Calculated properties

| Formula | Space group | Functional | E<sub>g</sub> of the adopted band structure in HSE06 with spin-orbit interaction [eV] |
|---|---|---|---|
| orthorhombic Ba<sub>2</sub>YInTe<sub>5</sub> | Cmc2<sub>1</sub> | r2SCAN's bands fitted to HSE06's (with spin-orbit coupling) | 1.18 |